{"formula": "chromic sulphate", "sg": "R-3", "xc": "r²SCAN+U", "DOS effective mass md* of the conduction band [m0]": 11, "conduction-band effective DOS at 300 K [cm⁻³]": 8.8e+20, "spacing of the two lowest conduction bands in the spin channel of the CBM [eV]": 0.00, "effective mass of a hole (m*h) [m0]": 14, "hole DOS effective mass [m0]": 13, "NV (300 K) [cm⁻³]": 1.2e+21}
{"formula": "CuCrTiS4", "sg": "P2", "xc": "r2SCAN meta-GGA", "m* of holes at 9° from the c-axis [m0]": 0.53, "mh* (9° from a*) [m0]": 0.81, "hole mass along the b-axis [m0]": 1.1}
{"formula": "BaCaSi", "sg": "P4/nmm", "xc": "r2SCAN meta-GGA", "size of the Ca NMR quadrupolar coupling CQ [MHz]": 0.782, "highest pure quadrupole resonance frequency of calcium [MHz]": 0.168, "EFG Vzz (Si) [×10²¹ V/m²]": 0.39, "(Vxx − Vyy)/Vzz at the Si site": 0.00}
{"formula": "Sr3Pd4Ge4", "sg": "Immm", "xc": "r2SCAN meta-GGA", "first-neighbor distance r(Ge–Ge) [Å]": 2.45, "NN Pd–Ge separation [Å]": 2.51, "NN Sr–Ge separation [Å]": 3.29, "NN Sr–Pd separation [Å]": 3.33}
{"formula": "CaIn2Te4", "sg": "Cccm", "xc": "r²SCAN+rVV10", "energy above hull (E_hull) [meV/atom]": 33, "atomisation energy per atom [eV atom⁻¹]": 3.32, "volumetric mass density [g/cc]": 5.46, "formation energy E_f calculated with spin–orbit coupling (SOC) [eV atom⁻¹]": -0.811}
{"formula": "C4H8ClNO2S", "sg": "P21/c", "xc": "r²SCAN+rVV10", "energy separation between the two highest valence bands [eV]": 0.00}
{"formula": "Mg2Mn3O8", "sg": "P63mc", "xc": "r²SCAN+U", "average QTAIM charge of Mg [e]": 1.76, "average QTAIM charge of Mn [e]": 2.01, "average QTAIM charge of O [e]": -1.19}
{"formula": "Y2RuAu", "sg": "Fm-3m", "xc": "r2SCAN meta-GGA", "optical dielectric constant (real part, 633 nm)": -3.2, "optical dielectric constant (imaginary part, 633 nm)": 12}